Computed values

- LaNiIn [P-62m]: r2SCAN meta-GGA lanthanum 5d occupation number per atom 2.3, La 5d-band center vs. E$_F$ (occupied states) -2.06 eV, lanthanum 4f occupation number per atom 0.2, La 4f-band center vs. E$_F$ (occupied states) -1.21 eV, nickel 3d occupation number per atom 8.9, Ni 3d-band center vs. E$_F$ (occupied states) -1.58 eV
- Hf$_2$MoCr$_3$ [R$\bar{3}$m]: r2SCAN meta-GGA average volume per atom 15.9 Å3/atom
- Sc2CuGa [P4/mmm]: r2SCAN meta-GGA B$_0$ 91 GPa
- Sc$_{12}$MgCo$_5$ [Immm]: r2SCAN meta-GGA scandium 3d occupation number per atom 1.9, Sc 3d-band center vs. E$_F$ (occupied states) -1.36 eV, cobalt 3d occupation number per atom 8.0, Co 3d-band center vs. E$_F$ (occupied states) -1.91 eV
- Ba$_2$SrBi$_2$ [P$\bar{3}$m1]: r2SCAN+rVV10 B/G 2.35, longitudinal sound velocity 2.70 km s⁻¹, shear sound velocity 1.41 km s⁻¹, Debye velocity 1.57 km s⁻¹, θ$_D$ 133 K, lower limit of lattice thermal conductivity 0.25 W/mK
- La$_2$NiN$_3$ [Immm]: HSE06 hybrid DFT calculated energy gap for one spin direction 1.20 eV
- K$_3$PaU$_2$Te$_6$ [C2/m]: r2SCAN+rVV10 average volume per atom 36.0 Å3/atom
- Co2Ge [Pnma]: r2SCAN meta-GGA product of resistivity and electron mean free path along the least favourable axis 21.5 ×10⁻¹⁶ Ω m², degree of transport spin polarisation 42 %
- MnPd$_8$Ga$_2$ [C2/m]: r2SCAN meta-GGA product of resistivity and electron mean free path along the least favourable axis 18.6 ×10⁻¹⁶ Ω m²
- Y$_3$Mg$_3$Ir$_2$Cu [P$\bar{6}$2m]: r2SCAN meta-GGA orbital-resolved DOS at E$_F$ for Y 4d (eV⁻¹ per Y atom) 0.90, orbital-resolved DOS at E$_F$ for Ir 5d (eV⁻¹ per Ir atom) 0.32, orbital-resolved DOS at E$_F$ for Cu 3d (eV⁻¹ per Cu atom) 0.068
- TiNiPdIn [F$\bar{4}$3m]: r2SCAN meta-GGA titanium 3d occupation number per atom 2.8, Ti 3d-band center vs. E$_F$ (occupied states) -2.17 eV, nickel 3d occupation number per atom 8.9, Ni 3d-band center vs. E$_F$ (occupied states) -1.86 eV, palladium 4d occupation number per atom 9.2, Pd 4d-band center vs. E$_F$ (occupied states) -3.87 eV
- HfZrRh$_4$Zn$_2$ [P4/mmm]: r2SCAN meta-GGA first-neighbor distance r(Hf–Rh) 2.70 Å, first-neighbor distance r(Rh–Zn) 2.70 Å, first-neighbor distance r(Zr–Rh) 2.71 Å